Calculated properties

monoclinic BiSb7Te12 in C2/m, holes by r2SCAN + spin-orbit coupling (remark: The undoped crystal's own electrons and holes change the coefficient by 10 μV/K or more up to 10¹⁸ per cm³ at 300 K, up to 10¹⁹ at 600 K and up to 10²⁰ at 900 K, and the second set's often at heavier doping and lower temperature too. Those values hang on the gap, and on giving electrons and holes the same relaxation time. r2SCAN usually makes a gap too narrow. In the DFT code and without spin-orbit coupling, HSE06 gives these bands a gap of 0.48 eV) -> highest power factor over relaxation time (300 K) 22 ×10¹⁰ W/(m K² s), highest power factor over relaxation time (600 K) 39 ×10¹⁰ W/(m K² s), highest power factor over relaxation time (900 K) 49 ×10¹⁰ W/(m K² s)